Calculated properties

MnPd3PtZn3 in Pmmm by r2SCAN -> Hill-averaged Poisson ratio 0.330, longitudinal wave speed cL in a polycrystal 4.703 km s⁻¹, speed of sound (shear waves, polycrystal) 2.368 km s⁻¹, Debye characteristic temperature from elastic data 326.2 K
Cr2CoNi5 in I4/mmm, No. 139 by PBEsol (remark: doubtful) -> Hill-averaged Poisson ratio 0.275, longitudinal wave speed cL in a polycrystal 6.596 km s⁻¹, speed of sound (shear waves, polycrystal) 3.677 km s⁻¹, Debye characteristic temperature from elastic data 554.6 K
ScFe2GeC in Cmcm, No. 63 by PBEsol (remark: doubtful: it relaxed to a cell whose proportions differ from the given one's by over 8%) -> Hill-averaged Poisson ratio 0.336, longitudinal wave speed cL in a polycrystal 6.527 km s⁻¹, speed of sound (shear waves, polycrystal) 3.246 km s⁻¹, Debye characteristic temperature from elastic data 468.7 K
cubic perovskite rubidium calcium hydride by vdW-DF -> Hill-averaged Poisson ratio 0.175, longitudinal wave speed cL in a polycrystal 4.695 km s⁻¹, speed of sound (shear waves, polycrystal) 2.945 km s⁻¹, Debye characteristic temperature from elastic data 360.0 K
ScTaCr4 in F-43m, No. 216 by PBEsol -> Hill-averaged Poisson ratio 0.337
PdNi4S8 in F-43m, No. 216 by PBEsol -> Hill-averaged Poisson ratio 0.369, longitudinal wave speed cL in a polycrystal 5.026 km s⁻¹, speed of sound (shear waves, polycrystal) 2.290 km s⁻¹, Debye characteristic temperature from elastic data 303.6 K
CuFeCoSnGe in Pmma by PBEsol -> Hill-averaged Poisson ratio 0.278, longitudinal wave speed cL in a polycrystal 5.445 km s⁻¹, speed of sound (shear waves, polycrystal) 3.018 km s⁻¹, Debye characteristic temperature from elastic data 417.6 K
strontium hexafluorotitanate in Fm-3m, No. 225 by PBEsol -> Hill-averaged Poisson ratio 0.332
Y3NpH8 in Pm-3m by LDA (remark: not the ground state) -> Hill-averaged Poisson ratio 0.270, longitudinal wave speed cL in a polycrystal 5.013 km s⁻¹, speed of sound (shear waves, polycrystal) 2.815 km s⁻¹, Debye characteristic temperature from elastic data 416.9 K
Ti2WNi in Cmmm, No. 65 by HSE06 -> Hill-averaged Poisson ratio 0.353, longitudinal wave speed cL in a polycrystal 5.218 km s⁻¹, speed of sound (shear waves, polycrystal) 2.484 km s⁻¹, Debye characteristic temperature from elastic data 339.7 K
Sc4P3Se in Pm-3m by MACE-MPA-0 (machine-learned potential) -> Hill-averaged Poisson ratio 0.204, longitudinal wave speed cL in a polycrystal 7.060 km s⁻¹, speed of sound (shear waves, polycrystal) 4.303 km s⁻¹, Debye characteristic temperature from elastic data 530.0 K
MnFe3Zn2Al2 in Fmmm, No. 69 by r2SCAN -> Hill-averaged Poisson ratio 0.290, longitudinal wave speed cL in a polycrystal 5.641 km s⁻¹, speed of sound (shear waves, polycrystal) 3.066 km s⁻¹, Debye characteristic temperature from elastic data 434.3 K
Ir6Al2B in Fm-3m, No. 225 by PBEsol -> Hill-averaged Poisson ratio 0.299, longitudinal wave speed cL in a polycrystal 5.329 km s⁻¹, speed of sound (shear waves, polycrystal) 2.854 km s⁻¹, Debye characteristic temperature from elastic data 399.3 K
Sr2Mn4Si3Ge in Amm2 by r2SCAN -> Hill-averaged Poisson ratio 0.180, longitudinal wave speed cL in a polycrystal 5.462 km s⁻¹, speed of sound (shear waves, polycrystal) 3.412 km s⁻¹, Debye characteristic temperature from elastic data 412.9 K
Sr3InO in Pm-3m, No. 221 by r2SCAN -> Hill-averaged Poisson ratio 0.296, longitudinal wave speed cL in a polycrystal 3.885 km s⁻¹, speed of sound (shear waves, polycrystal) 2.092 km s⁻¹, Debye characteristic temperature from elastic data 228.4 K
Ba2YSnO6 in Fm-3m, No. 225 by r2SCAN -> Hill-averaged Poisson ratio 0.286
ordered AgAl0.5Ga0.5S2 in I-4, No. 82 by r2SCAN (remark: doubtful) -> Hill-averaged Poisson ratio 0.366, speed of sound (shear waves, polycrystal) 2.189 km s⁻¹, Debye characteristic temperature from elastic data 264.9 K
NaPbIrH6 in F-43m, No. 216 by PBEsol -> Hill-averaged Poisson ratio 0.336, longitudinal wave speed cL in a polycrystal 3.028 km s⁻¹, speed of sound (shear waves, polycrystal) 1.505 km s⁻¹, Debye characteristic temperature from elastic data 225.2 K
NbPtNi4 in F-43m, No. 216 by SevenNet-0 (machine-learned potential) -> Hill-averaged Poisson ratio 0.365, longitudinal wave speed cL in a polycrystal 5.095 km s⁻¹, speed of sound (shear waves, polycrystal) 2.348 km s⁻¹, Debye characteristic temperature from elastic data 339.4 K
Ti6PdSb in Pm-3, No. 200 by PBEsol -> Hill-averaged Poisson ratio 0.297
CaFe3O4 in Pm-3m, No. 221 by PBEsol -> Hill-averaged Poisson ratio 0.335, longitudinal wave speed cL in a polycrystal 6.971 km s⁻¹, speed of sound (shear waves, polycrystal) 3.474 km s⁻¹, Debye characteristic temperature from elastic data 530.5 K
ScMoCr4 in F-43m by PBEsol -> Hill-averaged Poisson ratio 0.338
V6IrAu in Pm-3, No. 200 by HSE06 -> Hill-averaged Poisson ratio 0.290, longitudinal wave speed cL in a polycrystal 6.048 km s⁻¹, speed of sound (shear waves, polycrystal) 3.289 km s⁻¹, Debye characteristic temperature from elastic data 457.6 K
Ba3ScO in Pm-3m, No. 221 by vdW-DF -> Hill-averaged Poisson ratio 0.356, longitudinal wave speed cL in a polycrystal 3.187 km s⁻¹, speed of sound (shear waves, polycrystal) 1.509 km s⁻¹, Debye characteristic temperature from elastic data 153.4 K
Sc2Co3RhSn2 in Fmmm, No. 69 by r2SCAN -> Hill-averaged Poisson ratio 0.274, longitudinal wave speed cL in a polycrystal 5.396 km s⁻¹, speed of sound (shear waves, polycrystal) 3.011 km s⁻¹, Debye characteristic temperature from elastic data 400.3 K
TaVCrCo in I4/mmm, No. 139 by PBEsol -> Hill-averaged Poisson ratio 0.359, longitudinal wave speed cL in a polycrystal 5.272 km s⁻¹, speed of sound (shear waves, polycrystal) 2.471 km s⁻¹, Debye characteristic temperature from elastic data 352.6 K